DFT results

Task: estimate the DFT (PBEsol) result for orthorhombic IrRhNiAg (space group Cmm2).
Answer: magnetic moment 0.29 Bohr magnetons per atom